Calculations on gaseous LiCp (name: (cyclopentadienyl)lithium) with PBE0-D3(BJ)//ωB97X-D3(BJ) (remark: not checked against measurements) yield a vertical ionization energy of 8.01 eV and an adiabatic ionization energy of 7.58 eV.

Calculations on HO2⁻-mediated Si–H bond oxidation of the SiGe model cluster Si(GeH3)(SiH3)(OH)–H in aqueous solution (multistep oxidation in 1 M etchant with 3 extra explicit solvent waters) with ωB97M-V/SMD//B3LYP-D4 (remark: this method missed its lab check; the change with temperature is unreliable) yield a Gibbs energy barrier at 80 °C (largest rise from the reactants or any minimum reached first) of 64.9 kJ/mol and a log10 of the Eyring rate per bond in s⁻¹ (80 °C, 1 mol/L of etchant) of 3.3.

Calculations on a 5-layer stack of BN in Ab Bc Ca Ab Ca stacking (stacking order: bottom → top, anions: uppercase) with LDA (remark: not checked against measurements; the LDA lacks long-range dispersion) yield an interlayer binding energy (per interface) of 10.28 meV/Å².

Calculations on Ta on Al's site in alpha-Al2O3 [R-3c] with r2SCAN with HSE06 band edges (remark: spin-orbit coupling matters here, and is left out; less sure for a partly filled d or f shell; the host's gap may be too narrow) yield a transition level above valence band (+2/+1) of 4.52 eV, a transition level below conduction band (+2/+1) of 3.59 eV, a transition level above valence band (+1/0) of 5.60 eV, a transition level below conduction band (+1/0) of 2.51 eV, a transition level above valence band (0/-1) of 6.85 eV and a transition level below conduction band (0/-1) of 1.26 eV.

Calculations on an O atom (bonded to 2 In and 2 Zn; 3.49 Å from the defect) at an O vacancy (charge 0; the missing O was bonded to 3 In and 1 Zn; nearest metals In at 1.8 Å, Zn at 1.8 Å, In at 2.5 Å, In at 3.1 Å and Zn at 3.6 Å) in amorphous In-Ga-Zn oxide (In:Ga:Zn = 4:2:3) with HSE06 on r2SCAN geometries (remark: such values missed their lab check; a learned potential made the glass) yield a quadrupole coupling C_Q of ¹⁷O of -2.56 MHz.

With HISS, we obtain for F_O in amorphous Ga-Zn oxide (Ga:Zn = 1:2) (parent site O, CN = 4: Ga (1.92 Å), Zn (1.96, 1.99, 2.09 Å)) (remark: a learned potential made the glass; not checked against measurements; one site in one model; includes a lasting rearrangement of the glass) a reaction energy of filling the O vacancy (negative if favourable) (from ½F2, charge 0 when empty and +1 when filled, Fermi level at the conduction band minimum) of -3.76 eV and a reaction energy of filling the O vacancy (negative if favourable) (from ½F2, charge +2 when empty and +1 when filled, Fermi level at the conduction band minimum) of -5.20 eV.

With RPBE//rev-vdW-DF2, we obtain for the reaction cyclo[CCHCCHCH]* → CHCCHCHC* on N-terminated ε-TaN(10-11) (remark: not checked against measurements) a reaction energy (each species adsorbed separately) of -0.40 eV.

With RPBE, we obtain for an isolated Mo adatom on W(110) whose top layer contains Cr at a fraction of 1/4 (remark: not checked against measurements; the slab's magnetism may be an artefact; the added element's arrangement is assumed) a hopping diffusion barrier in the easiest direction of 1.203 eV.

Calculations on the reactant complex of the gas-phase protolysis Rh(cod)Cp + HCOOH → Rh(HCOO)(cod) + CpH (singlet; cod: 1,5-cyclooctadiene) with PBE0-D3(BJ)//ωB97X-D3(BJ) (remark: not checked against measurements) yield an enthalpy at 298 K relative to the separated reactants of -32.5 kJ/mol.

With r2SCAN+rVV10, we obtain for one In atom on a free-standing pristine PtSe2 monolayer with the octahedral 1T structure (remark: not checked against measurements) a barrier to pass through the sheet from its deepest site of 2.01 eV.

With HSE06 on r2SCAN geometries, we obtain for an O atom (bonded to 1 In, 1 Ga and 2 Zn; to 1 In, 1 Ga and 1 Zn without the defect; 3.89 Å from the defect) at interstitial H (charge +1; as a hydroxyl; nearest metals Zn at 2.3 Å, In at 2.5 Å, In at 2.6 Å, Ga at 2.8 Å and Zn at 3.0 Å) in InGaZnO4 in the amorphous phase (remark: such values missed their lab check; a learned potential made the glass) a quadrupole coupling C_Q of ¹⁷O of -2.85 MHz.

With harmonic transition-state theory on r2SCAN+rVV10//rev-vdW-DF2, we obtain for Al(Me-amd)Cl* → Al(Me-amd)* + Cl* on the Al/Rh-terminated RhAl(110) surface (Me-amd: N,N'-dimethylacetamidinate) (remark: the same calculation in rev-vdW-DF2 missed its lab check on barriers) a log10 of the forward rate constant in s⁻¹ (200 °C) of 10.9, a log10 of the forward rate constant in s⁻¹ (300 °C) of 11.5, a log10 of the forward rate constant in s⁻¹ (400 °C) of 11.9 and a log10 of the backward rate constant in s⁻¹ (300 °C, per site at unit coverages) of 9.8.

With r2SCAN+rVV10, we obtain for the reaction Si-C + HF → Si-F + H-C of one molecule with one Si-C bond in amorphous SiBCN (hydrogen content 8 at.%, cell composition Si28B24N54C8H10) (for one 1.82 Å bond between the attacked Si (bound to 3 N, 1 C) and the leaving C (bound to 1 B, 2 Si, at 106° and 133° to the bond), selected for a low-energy transition state) (remark: barely checked against measurements; the glass is a bond-switching model; other bonds change too; this glass's gap and easiest reactions may be those of defects; probably about 0.2 eV too low, to judge by coupled cluster on molecules; the attacked bond doesn't fully break) an activation barrier (from the molecule's lowest state beside the bond) of 0.19 eV.

Calculations on the gas-phase dissociation ZnCp2 → ZnCp + Cp with PBE0-D3(BJ)//ωB97X-D3(BJ) (remark: not checked against measurements) yield a bond dissociation energy at 0 K of 2.44 eV.

Calculations on the V_O-Sn_Hf associate in monoclinic HfO2 (charge -1, spin 1/2, on the O site with 3 Hf at a mean 2.08 Å, about C1 symmetry, nucleus: O with 3 Hf at 2.07 to 2.18 Å, 2.53 Å from the atom with the most spin) with r2SCAN on HSE06 geometries yield a quadrupole coupling eQVzz/h of ¹⁷O of -1.26 MHz and a net spin on the atom (in its Voronoi cell) of 0.030 electrons.

Calculations on B-substituted wurtzite AlN (20.8% cation-site substitution) (fully relaxed, single Al38B10N48 SQS, single domain) with r2SCAN+rVV10 yield a clamped-ion piezoelectric constant e33 of -0.48 C/m², an internal-strain part of the piezoelectric constant e33 of 1.45 C/m² and a clamped-ion elastic constant C33 of 530 GPa.

With scalar-relativistic r2SCAN, we obtain for an isolated system of one neutral germanium atom and one neutral iridium atom (lowest state found, V(r)/(Z_1Z_2e²/4πε_0r)) (remark: not checked against measurements) a screening function (0.8 Å apart) of 0.0111 and a screening function (0.9 Å apart) of 0.00763.

With r²SCAN, we obtain for an O atom (neighbours Ga at 1.84 Å (which has 3 O), Zn at 2.01 Å (4 O), In at 2.23 Å (5 O), Ga at 2.31 Å (5 O); 2.82 Å from the defect) at an O vacancy (charge +1; the missing O was bonded to 2 Ga and 1 Zn; nearest metals Ga at 1.6 Å, Ga at 1.9 Å, Zn at 2.1 Å, Zn at 3.0 Å and In at 3.2 Å) in amorphous indium gallium zinc oxide with an atomic ratio of In:Ga:Zn = 2:1:2 (remark: not checked against measurements; a learned potential made the glass; this form is never the stable one in HSE06) an isotropic ¹⁷O hyperfine coupling of -38.9 MHz, a principal ¹⁷O hyperfine value (smallest in size) of -28.8 MHz, a principal ¹⁷O hyperfine value (middle in size) of -29.0 MHz and a principal ¹⁷O hyperfine value (largest in size) of -58.9 MHz.

With rev-vdW-DF2, we obtain for CH3C(CH2)NC(CH3)NC(CH2)CH2 adsorbed at the Ni-terminated (100) face of δ-Ni2Si, with axes b < a < c (remark: this method missed its lab check) a formation energy (against CH4(g), NH3(g) and H2(g)) of 6.82 eV.

With HSE06, we obtain for an O vacancy near the a-Al2O3/c-In2O3(001) (bixbyite) interface (4.7 Å into the bixbyite In2O3 from interface 1, total charge 0, reaction: the O vacancy + H2 → 2 H on its cations) (remark: one path at one site in one model; an end point may not be fully relaxed; not checked against measurements) an energy of the transition state relative to the neutral site alone and H2 in the gas of 1.85 eV and an energy of the final state relative to the neutral site alone and H2 in the gas of 0.45 eV.

Calculations on a Zn atom (neighbours O at 1.95, 1.99 and 2.05 Å; nearest metal Ga at 2.67 Å; 1.63 Å from the defect) with the most spin in its sphere at an O vacancy (charge +1; the missing O was bonded to 1 Ga and 2 Zn; nearest metals Ga at 1.6 Å, Zn at 1.6 Å, Zn at 2.5 Å, Ga at 3.3 Å and Ga at 3.3 Å) in amorphous gallium zinc oxide with an atomic Ga:Zn ratio of 1:1 with HSE06 on r2SCAN geometries (remark: a learned potential made the glass; this form is never the stable one in HSE06) yield a net s spin on the atom (in its PAW sphere) of 0.087 electrons, a net p spin on the atom (in its PAW sphere) of 0.068 electrons and a net d spin on the atom (in its PAW sphere) of 0.003 electrons.

With DD-PBE0 on HSE06 geometries, we obtain for the N_i-Sb_Si associate in diamond cubic Si (charge +1, spin 1/2, about Cs symmetry, nucleus: Si with 4 Si at 2.33 to 2.36 Å, 3.72 Å from the atom with the most spin, mean of 2 alike) (remark: sensitive to the k-mesh) a net spin on the atom (in its Voronoi cell) of 0.031 electrons.

Calculations on an O atom (bonded to 3 In and 1 Ga; to 2 In and 1 Ga without the defect; 3.31 Å from the defect) at an O vacancy holding two H (charge +2; as one H on metal and a hydroxyl; the missing O was bonded to 3 In and 1 Ga; nearest metals Ga at 1.7 Å, In at 2.3 Å, In at 2.6 Å, In at 2.9 Å and In at 3.3 Å) in amorphous In-Ga-Zn oxide (In:Ga:Zn = 3:1:1) with HSE06 on r2SCAN geometries (remark: such values missed their lab check; a learned potential made the glass) yield a quadrupole coupling C_Q of ¹⁷O of 3.31 MHz.

With r²SCAN, we obtain for an O atom (bonded to 2 In, 1 Ga and 1 Zn; 3.50 Å from the defect) at an O vacancy (charge +2; the missing O was bonded to 2 In, 1 Ga and 1 Zn; nearest metals Ga at 2.1 Å, In at 2.3 Å, Zn at 2.5 Å, In at 2.7 Å and Ga at 3.6 Å) in amorphous indium gallium zinc oxide with an atomic ratio of In:Ga:Zn = 1:3:2 (remark: such values missed their lab check; a learned potential made the glass; includes a lasting rearrangement of the glass) a quadrupole coupling C_Q of ¹⁷O of -1.49 MHz and a field-gradient asymmetry η of 0.82.